First-principles data

VMoSi4 (C2/m)
functional: GGA-PBEsol
incompressibility: 202 GPa

BaMoF6 (R-3)
functional: GGA-PBEsol
elastic stiffness constant C13: 25.34 GPa
elastic stiffness constant C33: 34.62 GPa
elastic stiffness constant C44: 30.60 GPa
largest on-site spin moment: 1.232 Bohr magnetons
Hill-averaged Poisson ratio: 0.293
longitudinal sound speed in the polycrystalline material: 3.775 km s⁻¹

Na2LiSbSe4 (I-4)
functional: PET-OMat-S (machine-learned potential)
remark: doubtful: the cell is unstable against strain in DFT
elastic stiffness constant C11: 37.89 GPa
elastic stiffness constant C12: 13.95 GPa
elastic stiffness constant C13: 17.07 GPa
elastic stiffness constant C33: 13.49 GPa
elastic stiffness constant C44: 8.66 GPa

NiPd4Al5 (P4/mmm), on the lattice of NiCu4Al5
functional: GGA-PBEsol
phonon resistivity ρ_ph perpendicular to c at T = 300 K: 5.862 μΩ·cm
e-ph resistivity at 300 K (I ∥ c): 7.565 μΩ·cm
e-ph coupling constant: 0.340
electronic mean free path at T = 300 K: 17.36 nm